Ba1 Co1 O1 S1 (Cmcm, No. 63), -1% biaxial strain in the (100) plane / PET-OMat-S (machine-learned potential) / volume 20 Å³ per atom